Simulation summary

We ran RPBE//rev-vdW-DF2 on CH₃C(CH₂)C(C)CH₂* → CH₂C(C)C(CH₂)CH₂* + H* on Ru(101̄5) and found that its intrinsic activation energy of the surface step, from the adsorbed reactant is 0.91 eV.

When MoO(OH)Cl₂* → MoO₂Cl₂* + H* on Mo(111) is calculated with optB88-vdW//rev-vdW-DF2 (remark: the same calculation in rev-vdW-DF2 missed its lab check), the intrinsic activation energy of the surface step, from the adsorbed reactant is 0.92 eV.